Calculated properties

Within r²SCAN+rVV10, the reaction CH3* + H* → CH4(g) (recombinative desorption) at neighbouring atoms of two dimers in one row (Si-CH3 and Si-H) on otherwise clean Si(001)-2×1 (2.36 nm² cell) is found to have a zero-point correction to the activation barrier of -0.12 eV and a zero-point correction to the reaction energy (to the separated products) of -0.01 eV. The etch step (*O)2Si(OH)2 + HF(g) + H2O(g) → (*O)SiF(OH)2 + *OH + H2O(g) (HF breaking the Si-O back bond, with H2O as the proton's relay) on hydroxylated (0001) surface of α-quartz SiO2 with 9.7 geminal silanol groups nm⁻² (1.44 nm² surface cell) was studied in r²SCAN+rVV10, where its zero-point correction to the activation barrier (from the adsorbed state) equals 0.04 eV, its zero-point correction to the transition-state energy (relative to the separated reactants) equals 0.23 eV, its zero-point correction to the co-adsorption energy of both molecules before reaction equals 0.19 eV and its zero-point correction to the reaction energy (from the separated reactants to the separated products) equals 0.09 eV.